compound, functional, remark, base-10 logarithm of the high-pressure limiting rate constant (in s⁻¹) at 200 °C, base-10 logarithm of the high-pressure limiting rate constant (in s⁻¹) at 300 °C, base-10 logarithm of the high-pressure limiting rate constant (in s⁻¹) at 400 °C
gas-phase reaction TiCl3(StBu) → TiCl3(SH) + Me2C=CH2, transition-state theory on PBE0-D3(BJ)//ωB97M-V, not checked against measurements; a lower saddle may have been missed, -2.2, 0.6, 2.6
the gas-phase reaction Hf(OMe)3(OiPr) → Hf(OH)(OMe)3 + propene, transition-state theory on r2SCAN-D4//PBE0-D3(BJ), not checked against measurements, -13.7, -8.9, -5.5
gas-phase reaction Se(OEt)2 → SeH(OEt) + MeCHO, transition-state theory on PBE0-D3(BJ), not checked against measurements, -6.1, -2.7, -0.3
gas-phase reaction TiCp(OiPr)3 → TiCpH(OiPr)2 + Me2CO, transition-state theory on PBE0-D3(BJ), not checked against measurements, -9.9, -5.9, -3.1
gas-phase reaction Ta(NEtMe)5 → Ta(NHMe)(NEtMe)4 + C2H4, transition-state theory on r2SCAN-D4//PBE0-D3(BJ), not checked against measurements, -15.3, -10.3, -6.8
the gas-phase reaction AlCl2(OiPr) → AlHCl2 + Me2CO, transition-state theory on ωB97M(2)//PBE0-D3(BJ), not checked against measurements; the saddle lies below the separated products, -0.6, 1.9, 3.6
the gas-phase reaction SiEtCl3 → SiHCl3 + C2H4, transition-state theory on PBE0-D3(BJ), not checked against measurements, -25.5, -18.8, -14.1
the gas-phase reaction SbH2(NiPr2) → SbH + HNiPr2, transition-state theory on ωB97M-V//PBE0-D3(BJ), not checked against measurements; the products need a change of spin, -5.6, -2.3, 0.0
gas-phase reaction SiH2(NMe2)2 → Si(NMe2)2 + H2, transition-state theory on ωB97M(2)//PBE0-D3(BJ), not checked against measurements, -20.8, -14.8, -10.5
gas-phase reaction B(tBu)3 → BH(tBu)2 + Me2C=CH2, transition-state theory on ωB97M(2)//PBE0-D3(BJ), not checked against measurements, -1.3, 1.2, 3.0
the gas-phase reaction PbH2 → Pb + H2, transition-state theory on ωB97M-V//PBE0-D3(BJ), not checked against measurements; the products need a change of spin, 2.4, 4.3, 5.6
gas-phase reaction Si(NHtBu)(OMe)3 → Si(NH2)(OMe)3 + Me2C=CH2, transition-state theory on ωB97M(2)//PBE0-D3(BJ), not checked against measurements, -19.8, -13.9, -9.8